Q: What does r2SCAN+rVV10 give for the etch step (*O)SiF3 + HF(g) + H2O(g) → *OH + H2O(g) + SiF4(g) (HF breaking the last Si-O back bond, with H2O as the proton's relay; once the site has reacted with 2 HF) on amorphous SiO$_2$ surface with 1.4 free OH/nm² (at the Si that starts bonded to F at 1.56, F at 1.57, F at 1.58 and O at 1.59 Å, whose 1.59 Å bond breaks, 1.45 nm² cell) (remark: one patch of a glass that a learned potential made; one site of one small amorphous model; the surface is metastable, as it has a lower form)?
A: The length of the new O-H bond in the product is 0.96 Å.